Mg3Zn3S5Se [P3m1] was studied in r²SCAN, where its enthalpy of formation equals -1.29 eV per atom.